Computed values

Crystal, System, Method, Highest occupied state of the slab relative to the vacuum level [eV], Absolute conduction band edge energy of the slab (vacuum scale) [eV]
"fluorinated MgO(111), with 13.1 F per nm²", 1.22 nm² slab cell, HSE06-D3(BJ)//r2SCAN+rVV10, -8.96, -1.80